First-principles data

B on Ga's site at the threading edge (a-type) dislocation in GaN (P63mc) (Burgers vector 1/3⟨11-20⟩, line along [0001], glide plane (1-100), core structure: 5/7 ring, one defect per 10.4 Å of line) was studied in DFT-r2SCAN (remark: this method missed its lab check in Si), where its binding energy to the dislocation (positive if they attract, Fermi level 1.14 eV above the valence band) equals 2.74 eV and its binding energy to the dislocation (positive if they attract, Fermi level 1.99 eV above the valence band) equals 2.74 eV.